## Mg2Sn2As3 [R3m], (11-20) surface, 8.1 Å film
DFT-PBE results
surface energy: 0.29 J/m²

## monoclinic BeCd<sub>4</sub>Se<sub>2</sub>Te<sub>3</sub> [No. 8], (010)-oriented surface, film 8.6 angstroms in thickness
DFT-PBEsol results
surface energy: 0.29 J/m²

## fcc Au, (111)-oriented surface, film 7.1 angstroms in thickness
r2SCAN+D3(BJ) results
remark: doubtful: it includes the strain energy of another functional's geometry
surface energy: 1.22 J/m²
measured: Au (fcc, Fm-3m): mean surface energy = 1.4 J/m²

## monoclinic hafnium tungsten nitride (Hf<sub>2</sub>W<sub>2</sub>N<sub>5</sub>) [No. 12], (010)-oriented surface, film 6.4 angstroms in thickness
PET-OMat-S (machine-learned potential) results
surface energy: 1.05 J/m²

## orthorhombic hafnium oxide (HfO<sub>2</sub>) [No. 29], (100)-oriented surface, film 10.5 angstroms in thickness
revPBE results
remark: doubtful: it includes the strain energy of another functional's geometry
surface energy: 0.99 J/m²

## monoclinic ordered In<sub>0.5</sub>Ga<sub>0.5</sub>N [No. 8], (010)-oriented surface, film 8.4 angstroms in thickness
PET-MAD-S 1.6 (machine-learned potential) results
surface energy: 1.55 J/m²

## trigonal GaAlNAs [No. 156], (11-20)-oriented surface, film 7.2 angstroms in thickness
DFT-r2SCAN results
surface energy: 0.13 J/m²

## monoclinic platinum palladium silicide (PtPdSi<sub>2</sub>) [No. 11], (010)-oriented surface, film 7.2 angstroms in thickness
DFT-PBEsol results
remark: doubtful: it includes the strain energy of another functional's geometry
surface energy: 1.75 J/m²

## HfZrN2 [C2/m], (010) surface, 8.1 Å film
DFT-r2SCAN results
remark: doubtful: it includes the strain energy of another functional's geometry
surface energy: 2.90 J/m²

## monoclinic WMoGe<sub>2</sub>Si<sub>2</sub> [No. 12], (100)-oriented surface, film 12.0 angstroms in thickness
WC results
remark: doubtful: it includes the strain energy of another functional's geometry
surface energy: 2.06 J/m²

## Au3Cd [Pm-3m], (111) surface, 9.7 Å film
PET-MAD-S 1.6 (machine-learned potential) results
surface energy: 0.77 J/m²

## laurionite-type HPbOBr, (100)-oriented surface, film 3.6 angstroms in thickness
LAK results
remark: doubtful: it includes the strain energy of another functional's geometry
surface energy: 0.36 J/m²

## Heusler VMn<sub>2</sub>Al [No. 225], (110)-oriented surface, film 4.1 angstroms in thickness
r2SCAN+rVV10 results
remark: doubtful: it includes the strain energy of another functional's geometry
surface energy: 2.23 J/m²

## rhombohedral intermetallic AuCu<sub>3</sub> [No. 166], (11-20)-oriented surface, film 6.7 angstroms in thickness
PET-OMat-S (machine-learned potential) results
surface energy: 1.23 J/m²

## gamma-TiCu [No. 129], (001)-oriented surface, film 5.9 angstroms in thickness
DFT-PBEsol results
remark: doubtful: it includes the strain energy of another functional's geometry
surface energy: 2.91 J/m²

## MgZnO2 [P4/mmm], (110) surface, 12.6 Å film
PBE+U results
remark: doubtful: it includes the strain energy of another functional's geometry
surface energy: 0.54 J/m²

## Cd2Hg3SeTe4 [Imm2], (100) surface, 9.1 Å film
MACE-MPA-0 (machine-learned potential) results
surface energy: 0.11 J/m²

## tetragonal strontium nickel germanide (SrNi<sub>2</sub>Ge<sub>2</sub>) [No. 139], (101)-oriented surface, film 11.5 angstroms in thickness
DFT-PBE results
remark: doubtful: it includes the strain energy of another functional's geometry
surface energy: 0.97 J/m²

## SiGe2N4 [P21/m], (010) surface, 6.0 Å film
DFT-PBEsol results
surface energy: 2.29 J/m²

## Fe2PtNi [Pmmm], (110) surface, 6.3 Å film
DFT-PBE results
remark: doubtful: it includes the strain energy of another functional's geometry
surface energy: 2.08 J/m²

## bcc Cr, (110)-oriented surface, film 4.0 angstroms in thickness
MACE-MPA-0 (machine-learned potential) results
surface energy: 2.79 J/m²
measured: Cr (Im-3m): mean surface energy = 2.3 J/m² (solid at melting point)

## rocksalt PbSe, (110)-oriented surface, film 17.6 angstroms in thickness
DFT-PBE results
surface energy: 0.30 J/m²

## tetragonal intermetallic TiCo<sub>2</sub>Al<sub>2</sub> [No. 107], (110)-oriented surface, film 7.9 angstroms in thickness
MACE-MPA-0 (machine-learned potential) results
surface energy: 1.85 J/m²

## cubic Pd [No. 225], (111)-oriented surface, film 13.4 angstroms in thickness
PET-OMat-S (machine-learned potential) results
surface energy: 1.27 J/m²
measured: Pd (fcc, Fm-3m): mean surface energy = 2.1 J/m²

## orthorhombic PdSi, (001)-oriented surface, film 6.1 angstroms in thickness
DFT-PBEsol results
surface energy: 1.80 J/m²

## orthorhombic intermetallic RuCuAl<sub>2</sub> [No. 67], (110)-oriented surface, film 4.3 angstroms in thickness
MACE-MPA-0 (machine-learned potential) results
surface energy: 1.56 J/m²

## B2 AgSc [Pm-3m], (110) surface, 7.2 Å film
DFT-PBEsol results
surface energy: 1.29 J/m²

## monoclinic intermetallic TiMoPt<sub>2</sub>Ni<sub>2</sub> [No. 8], (010)-oriented surface, film 5.5 angstroms in thickness
MACE-MPA-0 (machine-learned potential) results
surface energy: 2.13 J/m²

## B20 PtAl, (001)-oriented surface, film 4.9 angstroms in thickness
PET-MAD-S 1.6 (machine-learned potential) results
surface energy: 1.54 J/m²

## La2Bi [I4/mmm], (100) surface, 9.3 Å film
PET-OMAD-S (machine-learned potential) results
surface energy: 0.59 J/m²

## tetragonal Li<sub>4</sub>NH [No. 88], (001)-oriented surface, film 12.3 angstroms in thickness
rSCAN results
remark: doubtful: it includes the strain energy of another functional's geometry
surface energy: 0.88 J/m²

## rhombohedral SnGeSTe [No. 160], (11-20)-oriented surface, film 8.3 angstroms in thickness
CHGNet 0.3.0 (machine-learned potential) results
surface energy: 0.02 J/m²